| Crystal | Symmetry | Case | Functional | Remark | Result |
|---|---|---|---|---|---|
| Rb4PCl | Pmn21 | (100) surface, 5.3 Å film | GGA-PBE | doubtful: it includes the strain energy of another functional's geometry | surface energy 0.16 J/m² |
| ordered KMg0.5Zn0.5F3 | Fm-3m | - | r2SCAN+D3(BJ) | doubtful | hole mass (harmonic mean over directions) 4.706 m_e |
| Hf2ZrN2 | R-3m | - | LDA | - | density of states within about 0.4 eV of the Fermi level 0.438 states/eV per atom |
| chalcopyrite BeSiAs2 | I-42d | - | GGA-PBE | - | density 4.009 g/cm³; mean distance to the nearest neighbour 2.296 Å; lattice constant a 5.371 Å; lattice constant c 10.73 Å; mean distance from Si to its 4 nearest neighbours 2.388 Å |